First-principles data

[DFT (r2SCAN)] La2Co2In [Cmmm]: mean Bader charge (La) = 1.30 e, mean Bader charge (Co) = -0.83 e, mean Bader charge (In) = -0.94 e